Within HSE06, PdCu4Ni2 (space group P-1, No. 2) (remark: doubtful: it includes the strain energy of another functional's geometry) is found to have an energy of formation of 0.0 eV per atom. Within r2SCAN+D3(BJ), Se substituting for Te in Zn4S3Te (space group Amm2) (1 in 4) is found to have a substitution energy of -1.0 eV. ScPdNi4 (space group F-43m, No. 216) was studied in PBEsol, where its volume equals 12 Å³ per atom. Within vdW-DF3-opt2, a slab cut parallel to the (110) plane of Ta2NbRu2Cu (with a thickness of about 8 Å) is found to have a work function of 4.6 eV. CrTiZrN3(110) surface (space group I4mm, No. 107) (4.3 Å thin film) was studied in PET-OMat-S (machine-learned potential), where its surface energy equals 1.0 J/m². Within r2SCAN+SOC, Sc5ZrP6(010) surface (space group C2/m, No. 12) (5.6 Å thin film) (remark: doubtful: it includes the strain energy of another functional's geometry) is found to have a surface energy of 1.7 J/m². GaAl4N2As3(11-20) surface (space group R3m, No. 160) (7.3 Å thin film) was studied in PET-OMAD-S (machine-learned potential) (remark: doubtful: the cells may differ in a second way, such as a distortion that only some of them made, so their differences needn't come from the stated change), where its surface energy equals 0.2 J/m². Ta2RuAl3 (space group P63/mmc, No. 194) was studied in MS1, where its density of states within about 0.4 eV of the Fermi level equals 0.630 states/eV per atom.